Computed values

Formula, Functional, Remark, E − E(diamond structure) [meV per atom]
β-tin, r²SCAN+SOC, doubtful: it includes the strain energy of another functional's geometry, 121.6